Computed values

K$_2$GaInO$_4$ (P2/m) was studied in GGA-PBEsol, where its static dielectric constant equals 13.2.